1. WTi2IrO8 (Cmm2), neutral O vacancy (site 3 of 4), 24-atom cell, from the pure elements: HSE06 hybrid DFT (remark: doubtful: it includes the strain energy of another functional's geometry) formation energy 3.8 eV
2. Ga2Ni5Pt (I4/mmm), neutral Ni-site vacancy (V_Ni) (next to 4 Ga and 8 Ni), 32-atom cell, chemical potentials of the pure elements: r2SCAN+rVV10 (remark: doubtful: it includes the strain energy of another functional's geometry) formation energy 1.5 eV